crystal & system & functional & remark & G_rel of the 4th TS (Si–O bond-breaking step, 25 °C, separated reactants as reference) [kJ mol⁻¹] & relative Gibbs energy of the post-reaction complex (25 °C, separated reactants as zero) [kJ mol⁻¹] \\
\hline
rupture of the Si–O bond of Si(OSiH₃)₂F-OSiH₃ (a molecular model of SiO₂) by H₂PO₄⁻-assisted water attack in aqueous medium & 3 extra explicit H2O, [etchant] = 1 M, associative pathway & ωB97M-V/SMD//B3LYP-D4 & this method missed its lab check & 52.3 & 31.5 \\